First-principles data

An O atom (bonded to 1 Ga and 3 Zn; 3.29 Å from the defect) at interstitial H (charge -1; as H on metal; nearest metals Zn at 1.7 Å, Zn at 1.8 Å, Zn at 2.7 Å, Zn at 3.0 Å and Zn at 3.3 Å) in a-Ga-Zn-O (cation ratio Ga:Zn = 1:2) was studied in HSE06 on r²SCAN geometries (remark: such values missed their lab check; a learned potential made the glass; usually not the lowest form at this charge; includes a lasting rearrangement of the glass), where its quadrupole coupling C_Q of ¹⁷O equals 1.99 MHz.
An O atom (bonded to 4 Zn at 1.95 to 2.08 Å) in a-Ga-Zn-O (cation ratio Ga:Zn = 1:5) (pristine structure from quench run 3) was studied in r²SCAN with semicore states (remark: such values missed their lab check; a learned potential made the glass), where its quadrupole coupling C_Q of ¹⁷O equals 1.70 MHz.
An O atom (bonded to 4 Zn; 3.71 Å from the defect) at interstitial H (charge -1; as a hydroxyl; nearest metals Zn at 2.3 Å, Zn at 2.3 Å, Zn at 2.5 Å, Zn at 2.5 Å and In at 2.6 Å) in a-In-Zn-O (cation ratio In:Zn = 1:5) was studied in LAK on r²SCAN geometries (remark: such values missed their lab check; a learned potential made the glass; it may ionize in a larger cell; metals trap two of the electrons, and in HSE06 such forms are almost never as stable as charge +1), where its quadrupole coupling C_Q of ¹⁷O equals 1.65 MHz.
An O atom (bonded to 2 Ga and 1 Zn at 1.83 to 1.91 Å) (the higher in coupling of 2 such) in a-Ga-Zn-O (cation ratio Ga:Zn = 5:1) (pristine structure from quench run 6) was studied in r²SCAN with semicore states (remark: such values missed their lab check; a learned potential made the glass), where its quadrupole coupling C_Q of ¹⁷O equals 5.09 MHz.
An O atom (bonded to 1 Ga and 2 Zn at 1.84 to 1.99 Å) in a-Ga-Zn-O (cation ratio Ga:Zn = 2:1) (pristine structure from quench run 5) was studied in LAK on r²SCAN geometries (remark: such values missed their lab check; a learned potential made the glass), where its quadrupole coupling C_Q of ¹⁷O equals 5.07 MHz.
Within LAK on r²SCAN geometries, an O atom (bonded to 2 In and 1 Ga at 1.82 to 2.16 Å) in amorphous InGaZnO_x (In/Ga/Zn molar ratio 5/1/6) (pristine structure from quench run 7) (remark: such values missed their lab check; a learned potential made the glass) is found to have a quadrupole coupling C_Q of ¹⁷O of 5.21 MHz.
Within HSE06 on r²SCAN geometries, an O atom (bonded to 4 In; 2.47 Å from the defect) at an O vacancy (charge +2; the missing O was bonded to 4 In; nearest metals In at 2.1 Å, In at 2.2 Å, In at 2.5 Å, In at 2.7 Å and In at 3.0 Å) in amorphous InGaZnO_x (In/Ga/Zn molar ratio 10/1/1) (remark: such values missed their lab check; a learned potential made the glass; includes a lasting rearrangement of the glass) is found to have a quadrupole coupling C_Q of ¹⁷O of -1.46 MHz.
An O atom (bonded to 2 In, 1 Ga and 1 Zn; 3.28 Å from the defect) at an O vacancy (charge +2; the missing O was bonded to 1 In, 1 Ga and 2 Zn; nearest metals Zn at 2.2 Å, Ga at 2.3 Å, Zn at 2.4 Å, In at 2.6 Å and Zn at 3.4 Å) in amorphous InGaZnO_x (In/Ga/Zn molar ratio 2/1/3) was studied in r2SCAN meta-GGA (remark: such values missed their lab check; a learned potential made the glass), where its quadrupole coupling C_Q of ¹⁷O equals 2.42 MHz and its field-gradient asymmetry η equals 0.88.
An O atom (bonded to 3 In and 1 Zn; to 4 In without the defect; 2.80 Å from the defect) at an O vacancy holding one H (charge +1; as H on metal; the missing O was bonded to 1 In and 2 Zn; nearest metals Zn at 1.8 Å, Zn at 1.9 Å, In at 2.0 Å, In at 3.2 Å and In at 3.7 Å) in a-In-Zn-O (cation ratio In:Zn = 5:1) was studied in HSE06 on r²SCAN geometries (remark: such values missed their lab check; a learned potential made the glass), where its quadrupole coupling C_Q of ¹⁷O equals -2.82 MHz.
An O atom (bonded to 2 In and 2 Zn; 3.13 Å from the defect) at interstitial H (charge -1; as a hydroxyl; nearest metals In at 2.5 Å, In at 2.7 Å, In at 2.8 Å, In at 2.8 Å and In at 3.1 Å) in a-In-Zn-O (cation ratio In:Zn = 1:1) was studied in HSE06 on r²SCAN geometries (remark: such values missed their lab check; a learned potential made the glass; it may ionize in a larger cell; metals trap two of the electrons, and in HSE06 such forms are almost never as stable as charge +1), where its quadrupole coupling C_Q of ¹⁷O equals 2.25 MHz.
An O atom (bonded to 2 Ga and 1 Zn; 2.64 Å from the defect) at interstitial H (charge -1; as a hydroxyl; nearest metals Zn at 2.4 Å, Zn at 2.5 Å, Zn at 2.5 Å, Ga at 2.5 Å and Zn at 2.9 Å) in amorphous InGaZnO_x (In/Ga/Zn molar ratio 1/1/2) was studied in r2SCAN meta-GGA (remark: such values missed their lab check; a learned potential made the glass; it may ionize in a larger cell; metals trap two of the electrons, and in HSE06 such forms are almost never as stable as charge +1), where its quadrupole coupling C_Q of ¹⁷O equals 5.39 MHz and its field-gradient asymmetry η equals 0.44.
Within r2SCAN meta-GGA, an O atom (bonded to 2 In and 2 Ga; 3.17 Å from the defect) at an O vacancy (charge 0; the missing O was bonded to 1 In and 2 Ga; nearest metals Ga at 1.4 Å, In at 1.9 Å, Ga at 2.2 Å, In at 3.6 Å and Ga at 3.7 Å) in a-In-Ga-O (cation ratio In:Ga = 1:1) (remark: such values missed their lab check; a learned potential made the glass) is found to have a quadrupole coupling C_Q of ¹⁷O of -2.39 MHz and a field-gradient asymmetry η of 0.89.